Calculated properties

| Formula | Space group | Functional | max. long-lived d moment (PM state) [μB] | Maximum short-time (τ = 0) d-shell moment [μB] | Quasiparticle mass enhancement 1/Z |
|---|---|---|---|---|---|
| AuNiS2 | #15 | PBEsol+DMFT | 0.280 | 1.129 | 1.447 |